Calculated properties

La–K co-substituted SrHfO3 perovskite, 1 La + 1 K on Sr sites in a 8-f.u. cell, min-energy config. found, stress = 0, SG Pm; r2SCAN+rVV10 (remark: not checked against measurements); mean distance between hafnium and its coordinating neighbours 2.077 Å; minimum bond length around Hf 2.045 Å; effective co-ordination number of hafnium 6; maximum Hf displacement from the ideal position 0.04 Å; maximum O displacement from the ideal position 0.50 Å